Simulation summary

crystal  symmetry  system  method  remark  result
Ba3FeSb2O6  No. 164  (10-10) slab, 5.0 Å thick  vdW-DF  not the ground state  magnetization M 0.30 μ_B/atom
Y3Ir2NiAl3  No. 157  neutral Ir vacancy defect, supercell size: 27 atoms  DFT-PBEsol  -  electronic density of states near the Fermi level (within about 0.4 eV) 0.655 states/eV per atom
MnRuCoGa  F-43m  (110) surface, 4.1 Å film  HISS  -  vacuum work function 4.12 eV
CsSnBiI6  No. 163  -  DFT (LDA)  -  computed band gap 2.16 eV